Formula  Space group  System  Theory  Remark  Magnetic moment [μB per atom]  experimental value
HfFe6Ga6  Immm  -  LAK  -  1.1  -
cupric chloride  -  nanosheet, uniaxially strained in-plane by +3%, normal to a shortest lattice vector  r²SCAN  doubtful  0.3  -
FePtPdNi  Pmmm  -4.5% biaxial strain in the (010) plane  GGA-PBEsol  -  1.1  -
Ti2PdMnO6  R3  -  r²SCAN  -  0.3  -
cubic potassium hexafluoromanganate  -  at the lattice parameters of Rb2MnF6  rVV10+U  -  0.3  -
lithium manganese orthosilicate  Fmm2  +1% equibiaxial strain in (100)  r²SCAN  -  0.0  -
Cr3Se4  -  nanosheet  PW91  -  1.4  -
Ba3Sr3Mn2N6  P-6  +4.5% biaxial strain in the (0001) plane  GGA-PBEsol  -  0.1  -
Ru2CaSrO6  I-42m  +1% equibiaxial strain in (001)  GGA-PBE  -  0.4  -
CoCs3Br5  I4/mcm  -  GGA-PBE  -  0.3  -
NiAg2O2F  P-3m1  -  r²SCAN  -  0.2  -
TiCo  Pm-3m  -4.5% biaxial strain in the (001) plane, other dimensions held  GGA-PBEsol  not the ground state; doubtful  0.1  -
VSn3S7Se  P3m1  -2% biaxial strain in the (0001) plane  LDA  -  0.1  -
iron(III) oxide  R-3c  ε_[0001] = -1%, uniaxial  GGA-PBE  -  0.4  unstrained Fe2O3 (α (hematite), R-3c): saturation moment per atom 0.002 μB (in a saturating field, along perpendicular to [111], weak ferromagnetic moment of canted antiferromagnet)
VSTe  -  nanosheet  GGA-PBEsol  -  0.2  -
VLi8O6  R-3  -  GGA-PBEsol  -  0.1  -